Simulation summary

| Crystal | System | Method | Remark | Migration energy at -2% biaxial strain in the (001) plane for the most favorable orientation [eV] |
|---|---|---|---|---|
| cuprite Cu2O | Na diffusing interstitially, path: the lowest for long-range travel, charge +1 | r2SCAN | it may have changed its form; not checked against measurements | 0.051 |